Relaxed structures from a DFT study of the O vacancy at the threading edge (a-type) dislocation in ZnO (P63mc)

They can include metastable forms and reference structures, such as a clean host or a free molecule. Learned potentials proposed many of the starting structures, and made any amorphous part.

The defect in the dipole's cell (O339Zn340), relaxed in r2SCAN:
679
Lattice="27.3351 0 0 1.646 28.0585 -0.0001 0 0 10.4225" pbc="T T T"
Zn 22.869 0.179 0.002
Zn 19.498 0.259 0.005
Zn 16.059 0.455 0.003
Zn 12.633 0.64 0.001
Zn 12.287 9.151 0.006
Zn 10.874 12.101 -0.001
Zn 12.425 14.896 0
Zn 17.062 17.533 0
Zn 7.717 17.718 0
Zn 13.992 17.691 0.004
Zn 10.86 17.757 0.004
Zn 21.842 20.086 0.025
Zn 27.169 20.169 0.022
Zn 18.753 20.331 0.024
Zn 6.05 20.484 0.001
Zn 12.464 20.544 0.007
Zn 15.643 20.466 0.013
Zn 9.253 20.55 0.004
Zn 24.623 22.721 0.045
Zn 17.515 23.141 0.015
Zn 7.529 23.252 -0.001
Zn 10.87 23.295 0.003
Zn 14.198 23.258 0.008
Zn 22.841 25.51 0.016
Zn 26.218 25.518 0.002
Zn 19.369 25.75 0.013
Zn 15.953 25.919 0.009
Zn 9.188 25.992 0
Zn 12.57 26.007 0.004
Zn 20.72 23.034 0.122
O 6.553 8.908 1.949
O 12.316 9.201 1.949
O 9.386 9.287 1.932
O 22.978 11.289 1.949
O 26.08 11.303 1.948
O 7.768 12.021 1.943
O 24.52 14.115 1.924
O 21.48 14.238 1.939
O 27.55 14.281 1.936
O 23.023 17.042 1.94
O 25.992 17.084 1.926
O 1.604 17.38 1.943
O 20.085 17.352 1.933
O 19.494 0.226 1.998
O 22.868 0.155 1.993
O 26.25 0.194 1.989
O 2.361 0.349 1.985
O 16.068 0.42 1.996
O 5.814 0.535 1.987
O 12.637 0.625 1.998
O 9.241 0.666 1.995
O 0.608 2.946 1.98
O 21.193 2.905 1.985
O 24.557 2.882 1.981
O 17.812 3.014 1.987
O 4.042 3.099 1.981
O 14.383 3.223 1.992
O 7.498 3.313 1.989
O 10.937 3.455 2.005
O 22.894 5.627 1.973
O 26.224 5.639 1.971
O 2.244 5.732 1.971
O 19.564 5.695 1.975
O 16.203 5.843 1.978
O 5.647 5.915 1.972
O 12.767 6.121 1.99
O 9.119 6.234 1.993
O 24.543 8.433 1.96
O 21.36 8.476 1.962
O 27.725 8.499 1.959
O 18.223 8.62 1.963
O 3.523 8.668 1.958
O 15.173 8.833 1.959
O 19.906 11.435 1.954
O 1.808 11.477 1.95
O 4.815 11.727 1.951
O 16.894 11.67 1.956
O 13.941 11.95 1.951
O 10.878 12.119 1.953
O 18.491 14.513 1.953
O 3.208 14.555 1.952
O 15.497 14.744 1.957
O 6.206 14.797 1.953
O 9.3 14.929 1.959
O 12.435 14.909 1.961
O 4.621 17.592 1.957
O 17.075 17.557 1.965
O 7.718 17.724 1.963
O 14.003 17.703 1.967
O 10.865 17.762 1.967
O 21.945 20.155 1.969
O 27.073 20.164 1.978
O 18.824 20.343 1.984
O 2.865 20.353 1.963
O 6.041 20.478 1.967
O 9.255 20.544 1.972
O 12.476 20.541 1.975
O 15.674 20.469 1.979
O 24.533 22.642 2.045
O 20.988 22.897 2.024
O 28.056 22.906 1.984
O 4.155 23.107 1.98
O 17.575 23.116 1.998
O 7.531 23.235 1.979
O 14.215 23.242 1.989
O 10.877 23.281 1.983
O 22.83 25.484 2.012
O 26.203 25.482 1.999
O 2.329 25.664 1.988
O 19.397 25.686 2.002
O 5.777 25.847 1.985
O 15.965 25.892 1.998
O 9.19 25.972 1.987
O 12.575 25.988 1.992
Zn 24.526 15.949 2.544
Zn 22.871 2.041 2.603
Zn 19.48 2.119 2.605
Zn 26.264 2.081 2.6
Zn 2.36 2.232 2.599
Zn 16.052 2.313 2.605
Zn 5.815 2.422 2.601
Zn 12.611 2.523 2.607
Zn 9.245 2.561 2.606
Zn 0.586 4.824 2.597
Zn 21.215 4.782 2.6
Zn 24.562 4.759 2.599
Zn 17.853 4.893 2.6
Zn 3.983 4.975 2.596
Zn 14.435 5.101 2.603
Zn 7.436 5.189 2.603
Zn 10.931 5.361 2.607
Zn 22.94 7.494 2.599
Zn 26.153 7.506 2.597
Zn 2.009 7.59 2.597
Zn 19.749 7.556 2.601
Zn 5.126 7.73 2.595
Zn 16.623 7.677 2.6
Zn 8.122 7.93 2.596
Zn 13.596 7.857 2.602
Zn 21.397 10.333 2.595
Zn 24.534 10.291 2.592
Zn 27.668 10.356 2.593
Zn 3.4 10.523 2.592
Zn 18.319 10.477 2.596
Zn 15.31 10.688 2.592
Zn 6.404 10.756 2.587
Zn 12.36 11.037 2.61
Zn 9.346 11.11 2.603
Zn 22.963 13.137 2.583
Zn 26.087 13.151 2.581
Zn 1.804 13.331 2.583
Zn 19.893 13.287 2.586
Zn 16.906 13.529 2.59
Zn 4.797 13.583 2.588
Zn 13.911 13.794 2.602
Zn 7.793 13.86 2.6
Zn 10.861 13.955 2.609
Zn 21.444 16.084 2.563
Zn 27.568 16.127 2.567
Zn 3.191 16.412 2.592
Zn 18.506 16.372 2.592
Zn 6.211 16.647 2.598
Zn 15.488 16.595 2.602
Zn 9.301 16.777 2.606
Zn 12.416 16.757 2.608
Zn 23.295 18.885 2.555
Zn 25.717 18.919 2.566
Zn 1.39 19.223 2.577
Zn 20.297 19.191 2.575
Zn 4.491 19.447 2.59
Zn 17.203 19.407 2.604
Zn 7.664 19.582 2.598
Zn 10.863 19.619 2.604
Zn 14.053 19.558 2.605
Zn 22.696 21.907 2.601
Zn 26.391 21.937 2.61
Zn 2.49 22.189 2.585
Zn 19.204 22.158 2.647
Zn 5.872 22.338 2.592
Zn 15.858 22.324 2.609
Zn 9.213 22.409 2.6
Zn 12.534 22.404 2.605
Zn 24.522 24.585 2.61
Zn 21.068 24.798 2.642
Zn 27.982 24.785 2.596
Zn 4.097 24.981 2.598
Zn 17.627 24.995 2.616
Zn 7.512 25.109 2.601
Zn 14.244 25.116 2.611
Zn 10.884 25.154 2.606
Zn 22.816 27.391 2.609
Zn 26.214 27.381 2.605
Zn 2.321 27.548 2.601
Zn 19.382 27.583 2.614
Zn 5.776 27.729 2.601
Zn 15.95 27.781 2.61
Zn 9.2 27.856 2.604
Zn 12.573 27.871 2.61
Zn 10.822 8.364 2.777
O 8.1 7.925 4.548
O 9.363 11.064 4.549
O 22.954 13.121 4.544
O 26.095 13.134 4.543
O 1.829 13.306 4.548
O 19.87 13.265 4.55
O 24.528 15.911 4.5
O 21.403 16.044 4.521
O 27.612 16.084 4.527
O 23.054 18.812 4.532
O 25.954 18.843 4.546
O 1.474 19.216 4.546
O 20.207 19.181 4.54
O 19.478 2.134 4.595
O 22.87 2.058 4.592
O 26.264 2.102 4.588
O 2.36 2.257 4.586
O 16.052 2.328 4.596
O 5.816 2.442 4.591
O 12.617 2.523 4.602
O 9.243 2.562 4.599
O 0.584 4.84 4.578
O 21.215 4.793 4.582
O 24.561 4.772 4.579
O 17.854 4.906 4.584
O 3.982 4.992 4.579
O 14.435 5.113 4.592
O 7.444 5.206 4.59
O 10.944 5.321 4.608
O 22.939 7.497 4.567
O 26.15 7.51 4.565
O 2.005 7.591 4.562
O 19.749 7.556 4.567
O 5.12 7.728 4.556
O 16.623 7.676 4.564
O 13.596 7.854 4.561
O 10.799 8.051 4.616
O 21.389 10.324 4.558
O 24.532 10.285 4.556
O 27.672 10.346 4.556
O 3.41 10.51 4.557
O 18.306 10.463 4.561
O 15.297 10.68 4.561
O 6.411 10.756 4.553
O 12.333 10.978 4.56
O 16.886 13.513 4.56
O 4.815 13.57 4.557
O 7.81 13.839 4.558
O 13.89 13.768 4.563
O 10.858 13.929 4.563
O 3.21 16.397 4.562
O 18.483 16.354 4.563
O 6.228 16.633 4.564
O 15.472 16.579 4.57
O 12.409 16.743 4.571
O 9.307 16.764 4.569
O 4.529 19.438 4.565
O 17.173 19.4 4.578
O 7.678 19.576 4.572
O 10.865 19.615 4.577
O 14.043 19.552 4.578
O 22.671 21.917 4.624
O 26.391 21.943 4.622
O 2.498 22.199 4.587
O 19.23 22.179 4.634
O 5.878 22.348 4.583
O 15.863 22.332 4.598
O 9.216 22.418 4.585
O 12.537 22.412 4.59
O 24.518 24.602 4.614
O 21.062 24.797 4.631
O 27.982 24.813 4.594
O 4.097 25.004 4.59
O 17.631 25.008 4.607
O 7.512 25.127 4.59
O 14.247 25.129 4.599
O 10.886 25.167 4.593
O 22.811 27.405 4.606
O 26.213 27.402 4.601
O 2.322 27.576 4.592
O 19.381 27.597 4.606
O 5.776 27.754 4.591
O 15.953 27.793 4.602
O 9.2 27.871 4.594
O 12.574 27.883 4.599
Zn 9.181 6.295 5.147
Zn 23.008 16.949 5.112
Zn 26.013 16.985 5.144
Zn 22.871 0.18 5.214
Zn 26.254 0.221 5.207
Zn 19.495 0.253 5.214
Zn 2.364 0.378 5.206
Zn 16.063 0.447 5.213
Zn 5.816 0.561 5.207
Zn 12.634 0.637 5.212
Zn 9.238 0.678 5.21
Zn 21.193 2.924 5.207
Zn 24.559 2.902 5.205
Zn 0.61 2.968 5.2
Zn 17.81 3.035 5.205
Zn 4.045 3.124 5.198
Zn 14.379 3.243 5.202
Zn 7.503 3.34 5.198
Zn 10.935 3.44 5.204
Zn 22.893 5.635 5.198
Zn 26.226 5.647 5.195
Zn 2.252 5.739 5.186
Zn 19.559 5.701 5.194
Zn 16.189 5.849 5.182
Zn 5.67 5.924 5.169
Zn 12.733 6.14 5.163
Zn 24.543 8.429 5.198
Zn 21.36 8.47 5.199
Zn 27.725 8.491 5.195
Zn 18.223 8.608 5.198
Zn 3.519 8.654 5.194
Zn 15.178 8.824 5.198
Zn 6.534 8.905 5.192
Zn 12.288 9.151 5.217
Zn 9.38 9.252 5.203
Zn 22.974 11.276 5.196
Zn 26.083 11.288 5.194
Zn 19.897 11.418 5.196
Zn 1.816 11.458 5.194
Zn 4.816 11.716 5.193
Zn 16.887 11.656 5.196
Zn 13.925 11.925 5.201
Zn 7.776 12.003 5.197
Zn 10.875 12.102 5.21
Zn 24.521 14.089 5.189
Zn 21.462 14.209 5.187
Zn 27.571 14.245 5.187
Zn 3.219 14.538 5.189
Zn 18.476 14.493 5.19
Zn 15.48 14.725 5.202
Zn 6.218 14.784 5.2
Zn 9.303 14.92 5.208
Zn 12.427 14.898 5.21
Zn 20.075 17.329 5.195
Zn 1.615 17.365 5.191
Zn 17.06 17.54 5.207
Zn 4.635 17.583 5.202
Zn 7.724 17.721 5.21
Zn 13.994 17.696 5.214
Zn 10.864 17.76 5.214
Zn 21.778 20.169 5.156
Zn 27.237 20.193 5.173
Zn 18.774 20.329 5.22
Zn 2.921 20.361 5.203
Zn 6.06 20.487 5.208
Zn 12.471 20.546 5.216
Zn 15.654 20.47 5.218
Zn 9.259 20.552 5.213
Zn 24.541 22.698 5.204
Zn 28.076 22.947 5.22
Zn 4.16 23.131 5.209
Zn 17.566 23.137 5.232
Zn 7.532 23.254 5.211
Zn 10.876 23.295 5.214
Zn 14.213 23.256 5.219
Zn 22.839 25.517 5.229
Zn 26.212 25.511 5.217
Zn 2.333 25.695 5.21
Zn 19.385 25.717 5.233
Zn 5.778 25.874 5.209
Zn 15.961 25.912 5.22
Zn 9.19 25.992 5.211
Zn 12.573 26.005 5.215
Zn 21.004 22.927 5.258
Zn 24.495 19.642 5.471
O 9.386 9.286 7.144
O 24.521 14.092 7.141
O 21.467 14.205 7.145
O 27.561 14.255 7.148
O 23.009 16.91 7.062
O 25.999 16.981 7.1
O 21.747 20.168 7.115
O 27.245 20.196 7.135
O 19.496 0.232 7.208
O 22.868 0.161 7.205
O 26.253 0.199 7.199
O 2.363 0.352 7.196
O 16.067 0.423 7.207
O 5.815 0.536 7.198
O 12.637 0.626 7.209
O 9.241 0.667 7.206
O 0.61 2.948 7.191
O 21.193 2.907 7.195
O 24.558 2.884 7.193
O 17.812 3.015 7.198
O 4.043 3.1 7.192
O 14.382 3.224 7.202
O 7.498 3.314 7.2
O 10.937 3.456 7.216
O 22.894 5.626 7.184
O 26.225 5.638 7.182
O 2.245 5.731 7.182
O 19.563 5.694 7.186
O 16.202 5.842 7.189
O 5.648 5.915 7.184
O 12.766 6.121 7.202
O 9.12 6.234 7.204
O 24.543 8.428 7.171
O 21.359 8.471 7.172
O 27.726 8.494 7.17
O 18.22 8.615 7.173
O 3.525 8.665 7.169
O 15.172 8.832 7.17
O 6.553 8.907 7.16
O 12.315 9.2 7.16
O 22.976 11.276 7.158
O 26.082 11.291 7.157
O 19.901 11.422 7.163
O 1.812 11.468 7.162
O 4.816 11.725 7.162
O 16.892 11.667 7.167
O 13.94 11.949 7.162
O 7.769 12.02 7.154
O 10.877 12.119 7.164
O 3.209 14.55 7.16
O 18.487 14.506 7.162
O 15.494 14.742 7.168
O 6.208 14.795 7.164
O 9.301 14.928 7.169
O 12.434 14.908 7.171
O 20.085 17.346 7.168
O 1.602 17.378 7.163
O 4.627 17.591 7.168
O 17.068 17.554 7.174
O 7.72 17.724 7.174
O 13.999 17.702 7.178
O 10.865 17.761 7.178
O 2.933 20.368 7.168
O 18.749 20.352 7.183
O 6.067 20.485 7.175
O 9.261 20.547 7.181
O 12.468 20.544 7.184
O 15.645 20.474 7.185
O 24.557 22.699 7.196
O 28.076 22.929 7.202
O 4.165 23.116 7.19
O 17.572 23.123 7.213
O 7.535 23.239 7.19
O 14.213 23.246 7.199
O 10.877 23.284 7.194
O 22.836 25.498 7.227
O 26.21 25.496 7.213
O 2.332 25.671 7.199
O 19.398 25.689 7.225
O 5.779 25.851 7.195
O 15.965 25.895 7.21
O 9.191 25.975 7.199
O 12.575 25.99 7.204
O 24.466 19.858 7.347
O 21.025 22.893 7.255
Zn 22.885 18.694 7.694
Zn 26.077 18.77 7.741
Zn 22.741 21.83 7.716
Zn 26.394 21.916 7.744
Zn 22.871 2.046 7.814
Zn 19.48 2.122 7.816
Zn 26.265 2.084 7.812
Zn 2.361 2.234 7.811
Zn 16.051 2.314 7.816
Zn 5.815 2.423 7.813
Zn 12.611 2.524 7.817
Zn 9.245 2.562 7.817
Zn 0.587 4.824 7.808
Zn 21.214 4.783 7.811
Zn 24.562 4.76 7.81
Zn 17.852 4.894 7.812
Zn 3.984 4.975 7.807
Zn 14.434 5.101 7.814
Zn 7.437 5.189 7.815
Zn 10.931 5.362 7.819
Zn 22.94 7.492 7.811
Zn 26.154 7.504 7.809
Zn 2.01 7.587 7.809
Zn 19.747 7.554 7.813
Zn 5.128 7.728 7.807
Zn 16.621 7.675 7.812
Zn 8.122 7.929 7.808
Zn 13.595 7.856 7.814
Zn 21.394 10.327 7.807
Zn 24.534 10.285 7.805
Zn 27.67 10.349 7.806
Zn 3.405 10.518 7.806
Zn 18.313 10.47 7.808
Zn 15.308 10.686 7.804
Zn 6.405 10.755 7.798
Zn 12.359 11.036 7.821
Zn 9.346 11.109 7.814
Zn 22.959 13.122 7.794
Zn 26.091 13.136 7.795
Zn 1.819 13.316 7.8
Zn 19.879 13.27 7.801
Zn 16.901 13.525 7.802
Zn 4.801 13.58 7.798
Zn 13.909 13.792 7.813
Zn 7.795 13.858 7.811
Zn 10.86 13.954 7.82
Zn 24.517 15.919 7.792
Zn 21.421 16.035 7.793
Zn 27.596 16.086 7.797
Zn 3.199 16.406 7.796
Zn 18.491 16.361 7.799
Zn 6.217 16.643 7.81
Zn 15.481 16.591 7.813
Zn 9.302 16.775 7.817
Zn 12.413 16.754 7.819
Zn 1.496 19.234 7.816
Zn 20.179 19.203 7.825
Zn 4.537 19.444 7.808
Zn 17.155 19.405 7.819
Zn 7.679 19.58 7.813
Zn 10.862 19.618 7.817
Zn 14.036 19.557 7.818
Zn 2.499 22.193 7.789
Zn 19.237 22.168 7.781
Zn 5.876 22.342 7.803
Zn 15.86 22.326 7.809
Zn 9.214 22.411 7.81
Zn 12.534 22.406 7.814
Zn 24.527 24.587 7.816
Zn 21.075 24.779 7.82
Zn 27.983 24.798 7.814
Zn 4.099 24.986 7.81
Zn 17.627 24.997 7.825
Zn 7.513 25.112 7.812
Zn 14.244 25.117 7.821
Zn 10.884 25.155 7.817
Zn 22.816 27.397 7.822
Zn 26.215 27.39 7.814
Zn 2.323 27.554 7.813
Zn 19.384 27.587 7.816
Zn 5.777 27.732 7.812
Zn 15.95 27.783 7.819
Zn 9.201 27.858 7.815
Zn 12.573 27.872 7.821
Zn 10.821 8.363 7.988
Zn 24.392 20.077 9.511
O 22.978 18.721 9.645
O 24.524 15.932 9.741
O 21.43 16.046 9.749
O 25.892 18.905 9.701
O 23.099 21.585 9.717
O 19.48 2.137 9.806
O 22.869 2.057 9.804
O 26.264 2.103 9.8
O 2.359 2.257 9.798
O 16.051 2.333 9.807
O 5.816 2.442 9.803
O 12.616 2.525 9.813
O 9.243 2.563 9.811
O 0.584 4.841 9.789
O 21.216 4.795 9.793
O 24.561 4.773 9.791
O 17.855 4.908 9.796
O 3.981 4.993 9.79
O 14.434 5.115 9.803
O 7.443 5.207 9.802
O 10.943 5.322 9.819
O 22.94 7.499 9.779
O 26.151 7.511 9.777
O 2.004 7.593 9.774
O 19.749 7.557 9.779
O 5.117 7.731 9.769
O 16.623 7.677 9.776
O 8.098 7.926 9.76
O 13.595 7.855 9.772
O 10.798 8.051 9.828
O 21.39 10.326 9.771
O 24.533 10.287 9.769
O 27.671 10.351 9.769
O 3.403 10.517 9.771
O 18.307 10.464 9.773
O 15.297 10.681 9.772
O 6.408 10.757 9.764
O 12.333 10.978 9.772
O 9.362 11.064 9.761
O 22.956 13.122 9.755
O 26.095 13.14 9.755
O 1.811 13.326 9.765
O 19.872 13.267 9.764
O 16.887 13.515 9.772
O 4.808 13.573 9.768
O 7.807 13.84 9.769
O 13.889 13.768 9.775
O 10.856 13.929 9.774
O 27.545 16.132 9.754
O 3.192 16.398 9.766
O 18.487 16.354 9.768
O 6.218 16.633 9.776
O 15.472 16.577 9.781
O 12.406 16.741 9.782
O 9.302 16.764 9.78
O 1.434 19.226 9.787
O 20.208 19.21 9.796
O 4.513 19.436 9.784
O 17.163 19.396 9.794
O 14.036 19.549 9.792
O 7.67 19.575 9.787
O 10.859 19.613 9.79
O 26.404 21.924 9.784
O 2.505 22.197 9.794
O 19.166 22.168 9.798
O 5.877 22.345 9.795
O 15.838 22.325 9.803
O 9.212 22.415 9.797
O 12.528 22.409 9.8
O 24.524 24.599 9.836
O 21.059 24.788 9.833
O 27.982 24.805 9.814
O 4.098 25.003 9.802
O 17.626 25.011 9.822
O 7.512 25.126 9.801
O 14.244 25.129 9.81
O 10.884 25.167 9.805
O 22.809 27.399 9.821
O 26.214 27.406 9.812
O 2.322 27.574 9.804
O 19.381 27.612 9.812
O 5.776 27.754 9.803
O 15.952 27.797 9.813
O 9.2 27.871 9.806
O 12.573 27.884 9.81
Zn 26.255 0.223 10.42
Zn 2.364 0.378 10.417
Zn 5.815 0.561 10.418
Zn 9.237 0.679 10.421
Zn 21.195 2.927 10.419
Zn 24.559 2.902 10.416
Zn 0.611 2.97 10.412
Zn 17.811 3.037 10.416
Zn 4.045 3.125 10.41
Zn 14.377 3.246 10.414
Zn 7.503 3.341 10.409
Zn 10.934 3.441 10.415
Zn 22.894 5.637 10.409
Zn 26.226 5.649 10.406
Zn 2.252 5.741 10.398
Zn 19.56 5.702 10.406
Zn 16.189 5.85 10.394
Zn 5.67 5.926 10.381
Zn 12.733 6.141 10.375
Zn 9.181 6.296 10.358
Zn 24.543 8.431 10.409
Zn 21.361 8.47 10.411
Zn 27.724 8.495 10.407
Zn 18.223 8.609 10.411
Zn 3.517 8.66 10.406
Zn 15.177 8.824 10.409
Zn 6.533 8.906 10.403
Zn 9.38 9.253 10.414
Zn 22.975 11.278 10.409
Zn 26.083 11.295 10.408
Zn 19.897 11.418 10.41
Zn 1.809 11.472 10.405
Zn 4.814 11.717 10.405
Zn 16.887 11.657 10.408
Zn 13.924 11.924 10.413
Zn 7.774 12.003 10.408
Zn 24.521 14.098 10.394
Zn 21.465 14.209 10.402
Zn 27.551 14.282 10.397
Zn 3.215 14.541 10.405
Zn 18.478 14.495 10.404
Zn 15.48 14.724 10.415
Zn 6.214 14.783 10.412
Zn 9.3 14.919 10.421
Zn 23.023 16.975 10.418
Zn 25.954 17.089 10.401
Zn 20.084 17.327 10.387
Zn 1.599 17.362 10.401
Zn 4.621 17.578 10.416
Zn 2.903 20.361 10.421
Zn 28.076 22.926 10.411
Zn 4.161 23.13 10.419
Zn 2.334 25.693 10.421
Zn 5.779 25.874 10.421
